Calculated properties

Cd2KGe2(112) surface (I4/mmm) by r²SCAN -> work function φ 3.91 eV
Ni4CoY (P-6m2) by r²SCAN -> E_form -0.20 eV atom⁻¹
Er4CuS3 (Cmmm) by r²SCAN -> average volume per atom 20.7 A^3/atom
24R-SiC, Hg at the Si position (Hg_{Si}) by r2SCAN, against HSE06's band edges -> donor ionization energy ΔE_D from the conduction band edge 1.94 eV, acceptor ionization energy 1.24 eV, min(E_T − E_V, E_C − E_T) for the deepest defect level 1.24 eV, defect-related photoluminescence (PL) peak energy 1.15 eV, classical energy barrier to non-radiative capture at the defect 1.55 eV
NaLi6Au5 (Immm), compare: mixture by RPBE -> RPBE equilibrium volume 17.11 A^3/atom, E_form (GGA-RPBE) -0.480 eV atom⁻¹
TlO2H(010) surface (Pmn2_1) by r²SCAN -> γ_surf 0.66 J/m²
Cd5Sc (Cmmm) by r²SCAN -> average volume per atom 21.3 A^3/atom
SnCu2SrSe4 (I-4) by the study of doping limits (r2SCAN, against HSE06's band edges) -> n-type pinning energy below the CBM 0.91 eV, p-type doping limit relative to the valence band maximum 0.94 eV, lower of the n-type and p-type doping limits 0.91 eV
α-VAgO3 by HSE -> calculated band-gap energy 3.13 eV
IrNiO4 (P2/c) by r²SCAN (remark: with spin-orbit coupling) -> energy above the lowest-energy combination of other phases 55 meV/atom
Sc5Te8 (C2/m) by r2SCAN+rVV10 -> average volume per atom 30.1 A^3/atom
InBaF5 (P2_1/c) by r²SCAN -> modulus of rigidity (G) 22 GPa, Young modulus 56 GPa
Gd3Y3Fe23 (R3m) by r²SCAN -> B_0 112 GPa
AgNa2F4 (P2_1/c) by r²SCAN -> E_form -2.27 eV atom⁻¹
AlNi9La2(101) surface (Cmmm) by r²SCAN -> γ_surf 1.77 J/m²
Al4Cu3Co (P4/mmm) by r²SCAN -> average volume per atom 12.5 A^3/atom